With r2SCAN meta-GGA, we obtain for the 24 Zn atoms in a-InGaZnO (In:Ga:Zn = 5:1:3) (non-defective cell, melt-quench realization 5) (remark: not checked against measurements; a learned potential made the glass) a standard deviation of the initial-state Zn 1s core-level shift across atoms of 0.25 eV, a minimum minus mean Zn 1s binding energy in the initial-state approximation of -0.49 eV and a highest Zn 1s binding energy shift from the atoms' average in the initial-state approximation of 0.47 eV.